Computed values

Q: What does LDA give for ordered Ga0.5Al0.5N(11-20) surface (P3m1, #156) (4.7 Å film)?
A: The electron affinity is 4.20 eV.